DFT results

A (110) slab of CaLaS<sub>2</sub> (~12 Å thick ({100} of the parent cubic lattice), outermost Ca replaced by Sr) was studied in PBEsol, where its work function equals 1.94 eV.

A substitutional zinc impurity at the gold site (ZnAu) (4-fold site) in FrAuCl<sub>3</sub> (space group I4/mmm) (1 of 8 replaced) was studied in HSE06 (remark: doubtful), where its net spin moment of the cell equals 1 μB.

Within PET-OMat-S (machine-learned potential), Ba<sub>2</sub>ZnBi<sub>2</sub> (space group Cmc2<sub>1</sub>) is found to have an energy of formation of -0.69 eV per atom.

Within HSE06, the (0 0 1) surface plane of CaO<sub>2</sub> (space group Immm) (9.1 Å thick layer) is found to have a calculated smallest direct gap of 4.091 eV.

Within BEEF-vdW, MnFe3CoPd2Ni (space group C2/m) is found to have a calculated band gap of 0.00 eV.

The (10-10) surface plane of IrCo<sub>5</sub> (space group P-62m) (3.8 Å thick layer) was studied in HSE06 (remark: doubtful: it includes the strain energy of another functional's geometry), where its surface energy equals 1.47 J/m².

In<sub>4</sub>PAsBi<sub>2</sub> (space group Amm2) was studied in PET-OMAD-S (machine-learned potential), where its elastic Debye temperature equals 170.6 K.

Within r2SCAN, the (11-20) surface plane of Pt<sub>3</sub>Cu<sub>4</sub> (space group R3m) (4.0 Å thick layer) is found to have a work function of 4.92 eV.